First-principles data

GGA-PBE predicts that tantalum monocarbide [P6$_3$mc, No. 186] has a bulk modulus K of 223 GPa. In experiments on TaC (rock salt, Fm-3m), the bulk modulus is 283 GPa (single crystal, from measured single-crystal elastic constants).

PET-MAD-S 1.6 (machine-learned potential) gives ZrNbN2 [P-3m1] a bulk modulus K of 228 GPa.

LDA gives B$_2$NP [P3m1, No. 156] a bulk modulus K of 229 GPa.

PET-OMAD-S (machine-learned potential) gives HfTa5C6 [P-3m1] a bulk modulus K of 294 GPa.